First-principles data

At the PBEsol + non-self-consistent spin-orbit coupling on rescaled r2SCAN geometries level, a freestanding (110) thin film (t = 0.67 nm) of molybdenum (space group Im-3m) (3 atomic layers, 300 K, current along [001]) (remark: not checked against measurements) shows a ballistic conductance per width (Fermi level shifted by -0.2 eV) of 14.9 G₀/nm, a ballistic conductance per width (Fermi level shifted by -0.1 eV) of 13.7 G₀/nm, a ballistic conductance per width (Fermi level shifted by +0.1 eV) of 13.0 G₀/nm and a ballistic conductance per width (Fermi level shifted by +0.2 eV) of 14.1 G₀/nm. At the HSE06-D3(BJ)//r2SCAN+rVV10 level, the reaction C4H9S* + H2 → BuSH + H* at a full inhibitor layer of butanethiol (bound by BuSH + OH* → C4H9S* + H2O; 3.1 per nm²) on amorphous Ta2O5 film surface with an areal OH density of 4.7/nm² (1.27 nm² cell) (remark: r2SCAN+rVV10 missed its lab check on layers' densities and losses; one patch of a glass that a learned potential made; the slab has a lower form) shows an activation barrier (from the adsorbed state) of 1.23 eV, a transition-state energy (relative to the separated reactants) of 1.18 eV, a reaction energy (from the separated reactants to the adsorbed products) of 0.68 eV, a reaction energy (from the separated reactants to the separated products) of 1.57 eV and a desorption energy of the gaseous product of 0.89 eV. According to r2SCAN-D4//ωB97X-D3(BJ), the H⁻ + SiH2Si⁺ ion-pair channel of gas-phase Si2H3 under electron impact (parent molecule: disilenyl radical) (remark: not checked against measurements) has a thermochemical threshold energy at 0 K of 10.03 eV. At the optB88-vdW//rev-vdW-DF2 level, the reaction Ti(CH3CH(CH2)CH3)(N(CH3)2)2Cl* → Ti(N(CH3)2)2Cl* + CH3CH(CH2)CH3* on Al-terminated γ-TiAl(110) (remark: the same calculation in rev-vdW-DF2 missed its lab check; the program warned about an electronic state) shows an activation barrier from the adsorbed reactant of 0.48 eV.